Computed values

cadmium silicon phosphide chalcopyrite by HSE06+D3 → computed min. direct gap 1.92 eV, computed band gap in the presence of spin-orbit coupling 1.92 eV, mass density 4.11 g cm⁻³, decomposition energy ΔEd (compound minus competing phases) -58 meV/atom; vs observed: smallest direct gap = 2.71 eV (300 K, reflectance spectra), band gap = 2.2 eV (chalcopyrite, 0 K), density = 4 g/cm³ (chalcopyrite)
BaCdPF (P4/nmm, No. 129) by HSE06 → computed min. direct gap 1.87 eV
KNaSe (Pnma, No. 62) by HSE06 → computed min. direct gap 3.11 eV, computed band gap in the presence of spin-orbit coupling 3.01 eV
corundum-type thallium(III) oxide by PBE0 → computed min. direct gap 0.62 eV, mass density 10.72 g cm⁻³, decomposition energy ΔEd (compound minus competing phases) 29 meV/atom; vs observed: Tl2O3 (Ia-3): band gap = 1.4 eV (degenerate n-type); Tl2O3 (amorphous): density = 9.65 g/cm³ (294 K)